First-principles data

Crystal	System	Method	Remark	Initial-state In 1s binding-energy shift (relative to its element's mean in the defect-free film) [eV]	Initial-state In 1s binding-energy shift (relative to the same atom without the defect) [eV]
a-InGaZnO4	In atom (bonded to 5 O; 2.94 Å from the defect) at interstitial H (charge +1; as a hydroxyl; nearest metals Zn at 2.2 Å, Zn at 2.4 Å, Zn at 2.7 Å, In at 2.7 Å and In at 2.9 Å)	DFT-r2SCAN	not checked against measurements; a learned potential made the glass; without the cell's charged background, about 0.2 eV higher per unit of positive charge; with the core hole its sign may differ	-0.04	0.00
a-In2O3	In atom (bonded to 5 O; 2.80 Å from the defect) at interstitial H (charge -1; as H on metal; nearest metals In at 1.9 Å, In at 2.0 Å, In at 2.8 Å, In at 2.8 Å and In at 3.1 Å)	DFT-r2SCAN	not checked against measurements; a learned potential made the glass; usually not the lowest form at this charge; includes a lasting rearrangement of the glass; without the cell's charged background, about 0.2 eV higher per unit of positive charge; with the core hole its sign may differ	-0.11	0.03
amorphous phase of In-Ga-Zn-O with 4:2:3 cation stoichiometry	In atom (bonded to 5 O; 3.05 Å from the defect) at an O vacancy holding two H (charge +2; as one H on metal and a hydroxyl; the missing O was bonded to 3 In; nearest metals In at 2.1 Å, In at 2.5 Å, Zn at 2.8 Å, In at 2.9 Å and Zn at 3.4 Å)	DFT-r2SCAN	not checked against measurements; a learned potential made the glass; without the cell's charged background, about 0.2 eV higher per unit of positive charge; with the core hole its sign may differ	0.17	-0.05
amorphous phase of In-Ga-Zn-O with 2:1:1 cation stoichiometry	In atom (bonded to 5 O; 3.65 Å from the defect) at an O vacancy holding one H (charge +1; as H on metal; the missing O was bonded to 1 In and 2 Ga; nearest metals Ga at 1.8 Å, In at 2.0 Å, Ga at 2.7 Å, Zn at 3.2 Å and In at 3.3 Å)	DFT-r2SCAN	not checked against measurements; a learned potential made the glass; without the cell's charged background, about 0.2 eV higher per unit of positive charge; with the core hole its sign may differ	0.05	-0.17
amorphous In-Ga-Zn oxide (In:Ga:Zn = 3:1:1)	In atom (bonded to 6 O; 2.09 Å from the defect) at an O vacancy holding one H (charge +1; as H on metal; the missing O was bonded to 3 In; nearest metals In at 2.1 Å, In at 2.1 Å, In at 2.1 Å, Ga at 3.5 Å and In at 3.8 Å)	DFT-r2SCAN	not checked against measurements; a learned potential made the glass; without the cell's charged background, about 0.2 eV higher per unit of positive charge; with the core hole its sign may differ	0.39	0.30
non-crystalline In-Ga oxide of metal composition In:Ga = 1:1	In atom (with a share of the trapped electrons; neighbours O at 2.11, 2.15 and 2.20 Å; nearest metal Ga at 2.62 Å; 1.71 Å from the defect) at an O vacancy (charge 0; the missing O was bonded to 2 In and 1 Ga; nearest metals Ga at 1.5 Å, In at 1.7 Å, In at 2.7 Å, Ga at 3.1 Å and Ga at 3.2 Å)	DFT-r2SCAN	not checked against measurements; a learned potential made the glass; with the core hole its sign may differ	0.44	0.59
amorphous phase of In-Ga-Zn-O with 1:1:2 cation stoichiometry	In atom (neighbours O at 2.04, 2.09, 2.14, 2.22 and 2.27 Å; nearest metal Ga at 2.99 Å; 2.83 Å from the defect) at interstitial H (charge +1; as a hydroxyl; nearest metals In at 2.5 Å, In at 2.6 Å, Zn at 2.7 Å, In at 2.8 Å and Zn at 2.8 Å)	DFT-r2SCAN	not checked against measurements; a learned potential made the glass; without the cell's charged background, about 0.2 eV higher per unit of positive charge; with the core hole its sign may differ	0.19	0.32
amorphous In-Ga oxide (In:Ga = 1:2)	In atom (bonded to 6 O; to 5 O without the defect; 3.75 Å from the defect) at interstitial H (charge -1; as H on metal; nearest metals In at 1.8 Å, Ga at 1.9 Å, Ga at 3.2 Å, In at 3.3 Å and Ga at 3.7 Å)	DFT-r2SCAN	not checked against measurements; a learned potential made the glass; usually not the lowest form at this charge; without the cell's charged background, about 0.2 eV higher per unit of positive charge; with the core hole its sign may differ	-0.29	-0.14
non-crystalline In-Zn oxide of metal composition In:Zn = 2:1	In atom (neighbours O at 2.07, 2.07, 2.20, 2.23, 2.35 and 2.38 Å; nearest metal Zn at 3.21 Å; 2.74 Å from the defect) at interstitial H (charge +1; as a hydroxyl; nearest metals In at 2.6 Å, Zn at 2.6 Å, In at 2.7 Å, In at 3.1 Å and In at 3.2 Å)	DFT-r2SCAN	not checked against measurements; a learned potential made the glass; includes a lasting rearrangement of the glass; without the cell's charged background, about 0.2 eV higher per unit of positive charge; with the core hole its sign may differ	-0.01	0.30
non-crystalline In-Zn oxide of metal composition In:Zn = 1:2	In atom (bonded to 6 O; 3.49 Å from the defect) at an O vacancy (charge 0; the missing O was bonded to 2 In and 2 Zn; nearest metals In at 1.5 Å, Zn at 1.9 Å, In at 2.6 Å, Zn at 3.0 Å and Zn at 3.0 Å)	DFT-r2SCAN	not checked against measurements; a learned potential made the glass; with the core hole its sign may differ	-0.08	-0.34
non-crystalline In-Zn oxide of metal composition In:Zn = 1:3	In atom (bonded to 5 O; 2.78 Å from the defect) at an O vacancy holding two H (charge 0; as two H on metals; the missing O was bonded to 3 In and 1 Zn; nearest metals In at 2.1 Å, Zn at 2.1 Å, In at 2.2 Å, In at 2.6 Å and Zn at 2.9 Å)	DFT-r2SCAN	not checked against measurements; a learned potential made the glass; with the core hole its sign may differ	0.35	0.04
amorphous phase of In-Ga-Zn-O with 5:1:3 cation stoichiometry	In atom (bonded to 5 O; to 6 O without the defect; 2.15 Å from the defect) at an O vacancy (charge 0; the missing O was bonded to 2 In, 1 Ga and 1 Zn; nearest metals Ga at 1.8 Å, In at 2.1 Å, In at 2.1 Å, Zn at 2.5 Å and Ga at 3.5 Å)	DFT-r2SCAN	not checked against measurements; a learned potential made the glass; with the core hole its sign may differ	0.12	0.21
non-crystalline In-Ga oxide of metal composition In:Ga = 3:1	In atom (bonded to 5 O; 3.21 Å from the defect) at an O vacancy (charge +2; the missing O was bonded to 4 In; nearest metals In at 2.4 Å, In at 2.5 Å, In at 2.6 Å, In at 3.1 Å and In at 3.2 Å)	DFT-r2SCAN	not checked against measurements; a learned potential made the glass; includes a lasting rearrangement of the glass; without the cell's charged background, about 0.2 eV higher per unit of positive charge; with the core hole its sign may differ	0.05	0.02
amorphous phase of In-Ga-Zn-O with 10:1:1 cation stoichiometry	In atom (bonded to 5 O; 3.88 Å from the defect) at interstitial H (charge -1; as H on metal; nearest metals In at 1.7 Å, In at 2.2 Å, Zn at 2.3 Å, Zn at 3.4 Å and In at 3.5 Å)	DFT-r2SCAN	not checked against measurements; a learned potential made the glass; usually not the lowest form at this charge; includes a lasting rearrangement of the glass; without the cell's charged background, about 0.2 eV higher per unit of positive charge; with the core hole its sign may differ	-0.05	0.22
amorphous In-Ga-Zn oxide (In:Ga:Zn = 2:1:3)	In atom (bonded to 6 O; 3.68 Å from the defect) at interstitial H (charge -1; as H on metal; nearest metals Zn at 1.6 Å, Zn at 1.7 Å, In at 2.9 Å, In at 3.1 Å and Zn at 3.3 Å)	DFT-r2SCAN	not checked against measurements; a learned potential made the glass; usually not the lowest form at this charge; without the cell's charged background, about 0.2 eV higher per unit of positive charge; with the core hole its sign may differ	0.13	0.13
amorphous In-Zn oxide (In:Zn = 5:1)	In atom (bonded to 6 O; 3.88 Å from the defect) at interstitial H (charge -1; as H on metal; nearest metals In at 1.9 Å, In at 2.0 Å, In at 2.2 Å, In at 3.2 Å and Zn at 3.3 Å)	DFT-r2SCAN	not checked against measurements; a learned potential made the glass; usually not the lowest form at this charge; without the cell's charged background, about 0.2 eV higher per unit of positive charge; with the core hole its sign may differ	-0.29	-0.49